We ran PBE0-D3(BJ)//ωB97X-D3(BJ) on the gas-phase dissociative ionization e⁻ + MgCl(NMe2) → MgCl + NMe2⁺ + 2 e⁻ (remark: not checked against measurements; a ground state's spin is unsure; the ion is taken intact, though it has a lower isomer) and found that its thermochemical threshold E<sub>th</sub>(0 K) is 11.31 eV.
When a 2-atom Rh cluster on α-cristobalite SiO2(101) with 4.9 Si-CH3 per nm² is calculated with r²SCAN+rVV10 (remark: this method missed its lab check; reactions weren't searched for, so a lower one may exist), the relative energy of the surface-bond-cleaving geometry versus the lowest-lying intact geometry is -1.88 eV.
When an O atom (neighbours Ga at 1.85 Å (which has 3 O), Zn at 2.02 Å (4 O), In at 2.18 Å (6 O); 3.07 Å from the defect) at an O vacancy (charge +1; the missing O was bonded to 1 In, 1 Ga and 2 Zn; nearest metals Ga at 1.9 Å, Zn at 2.0 Å, Zn at 2.3 Å, In at 2.8 Å and Ga at 3.5 Å) in a-InGaZnO (In:Ga:Zn = 1:3:6) is calculated with LAK on r²SCAN geometries (remark: not checked against measurements; a learned potential made the glass; this form is never the stable one in HSE06), the Fermi contact coupling A<sub>iso</sub> of ¹⁷O is -44.3 MHz, the oxygen-17 principal hyperfine parameter A of smallest magnitude is -28.0 MHz, the intermediate-magnitude principal value of the ¹⁷O hyperfine tensor is -28.4 MHz and the ¹⁷O hyperfine coupling A<sub>zz</sub> (largest-magnitude principal value) is -76.6 MHz.
When the reaction RuCp2 → Ru(C5H5)* + C5H5* (RuCp2 = bis(cyclopentadienyl)ruthenium) on a-Al<sub>2</sub>O<sub>3</sub> slab with 7.2 surface OH per nm² (supercell area of 1.11 nm²) is calculated with rev-vdW-DF2//r²SCAN+rVV10 (remark: not checked against measurements; one patch of a glass that a learned potential made; the slab has a lower form), the reaction energy from the separated reactants to the adsorbed products, with the surface annealed is 2.02 eV.
When C<sub>As</sub>–H<sub>i</sub> in zinc-blende gallium monoarsenide (charge 0, C3v symmetry, local vibrational mode: the 3rd highest of 4, 2-fold degenerate) is calculated with RPBE at r²SCAN's lattice, the harmonic frequency calculated in the 64-atom host supercell with one k-point is 556 cm⁻¹.
We ran rev-vdW-DF2 on the reaction Rh(C2H4)2(acac)* → Rh(CH3C(O)CHC(CH2)O)(C2H4)2* + H* on Rh(111) (acac: acetylacetonate) (remark: it probably has a faster way to split) and found that its stretched C-H bond length in the TS geometry (bond breaking) is 1.40 angstrom, its rigid-slab imaginary frequency at the first-order saddle point, given as a positive number is 688 cm⁻¹, its net QTAIM charge on the adsorbate in the transition state is -0.31 e and its change in forward activation energy on including zero-point energy is -0.15 eV.
When YRu<sub>3</sub>B<sub>2</sub> (P6/mmm) (relaxed using the r2SCAN functional) is calculated with r2SCAN meta-GGA, the product of bulk resistivity and electron mean free path for current along a, with constant mean free path is 13.0 ×10⁻¹⁶ Ω m², the c-axis ρ₀λ figure of merit in the constant-mean-free-path approximation is 8.63 ×10⁻¹⁶ Ω m² and the resistivity-mean free path product ρλ in the constant-λ approximation (from the orientationally averaged conductivity) is 11.1 ×10⁻¹⁶ Ω m².
We ran DFT (PBEsol) on Ba-substituted perovskite SrTiO<sub>3</sub> (3 Ba on Sr sites per 4 formula units) (lowest arrangement found, (001) film clamped to the lattice of SrMoO3, space group Pm, pseudocubic axes a ≤ b) (remark: the same calculation in PBEsol on the r2SCAN+rVV10 structure missed its lab check; for one orientation of the dopants) and found that its a-axis high-frequency permittivity ε<sub>∞</sub> is 6.14, its ε<sub>∞</sub> along b is 6.14 and its ε<sub>∞</sub> along c is 5.92.